| formula | space group | case | method | remark | result |
|---|---|---|---|---|---|
| manganese metasilicate (MnSiO3) | No. 15 | - | HSE06 | - | maximum local magnetic moment 4.24 μB; magnetization 0.00 T; energetic preference for ferromagnetism over the lowest-lying alternative ordering -23 meV per magnetic atom |
| SrCuMgGaS4 | No. 144 | - | r2SCAN | - | modulus of elasticity in shear 27 GPa; E-modulus 71 GPa |
| B2ONH | No. 12 | - | DD-r²SCANH | - | DD-r2SCANH minimum direct gap minus fundamental gap 0.44 eV |
| Na4Ag4GaAl7O16 (01-1) | No. 1 | - | r2SCAN | may be polar | surface formation energy 1.33 J/m² |
| LaCo3Al3 | P4/nmm | (001) surface | r2SCAN | - | work function φ 2.40 eV |
| CsIr2S4 | No. 6 | - | r²SCAN+rVV10 | - | volume per atom 24.6 Å3/atom |
| Li2Ni3FeSc2O8 | No. 5 | neutral V_{Ni}, Ni-rich | r²SCAN+U | - | defect formation enthalpy ΔH_f 0.52 eV |
| TiVCN | No. 160 | - | r2SCAN | - | volume per atom 9.3 Å3/atom |